germanium monovacancy near the interface of GeO2 with the (001) face of germanium, 0.9 Å into the Ge from interface 1, at a site bonded to 2 Ge + 2 O by HISS (remark: one site in one model; one charge is only metastable; the defect moves or rebonds away from this site; includes a wider rearrangement of the stack; the carrier is trapped on other atoms nearby; not converged with the cell's size; the same calculation in HSE06 missed its lab check) => (0/-1) charge transition level above the Ge VBM 1.45 eV